Calculated properties

TiSi7C8 (#8), phosphorus-for-carbon substitution (site 6 of 8), 1/16 substitution / r2SCAN / net spin moment of the cell: 0.938 μB / largest spin moment on one atom: 0.325 μB